First-principles data

When the reaction MoH2(EtCp)2* → MoH(EtCp)2* + H* on Mo(110) precovered with 9.1 O per nm² (simulation cell of 1.75 nm² in the surface plane) is calculated with RPBE//rev-vdW-DF2, the Ea,app (from the gas-phase reactant) is -0.21 eV and the difference in gas-referenced transition-state energy between the covered and clean surfaces (covered − clean) is 1.75 eV.

When the reaction CH3OH* → CH3O* + H* on Ru(0001) precovered with 0.6 p-cymene per nm² (1.59 nm² cell, cymene: p-cymene) is calculated with optB88-vdW//rev-vdW-DF2 (remark: the same calculation in rev-vdW-DF2 missed its lab check on clean surfaces' barriers; any barrier to entering the layer is left out), the Ea,app (from the gas-phase reactant) is -0.01 eV.

When the elementary step N2H4(ad) → NH2NH(ad) + H(ad) on acac-modified Ir(211) (ligand density 1.6 nm⁻²) (1.82 nm² cell, acac: acetylacetonate) is calculated with RPBE//rev-vdW-DF2 (remark: the layer has a lower arrangement that the search missed; the layer rearranges into a lower form than its reference; the search may have missed a lower arrangement of the layer; any barrier to entering the layer is left out), the Ea,app (from the gas-phase reactant) is -0.62 eV.

We ran RPBE//rev-vdW-DF2 on the reaction Rh(C2H4)2(acac)* → Rh(CH3C(O)CHC(CH2)O)(C2H4)2* + H* on Rh(111) precovered with 15.9 Zn per nm² (1.57 nm² cell, acac: acetylacetonate) and found that its Ea,app (from the gas-phase reactant) is 2.92 eV.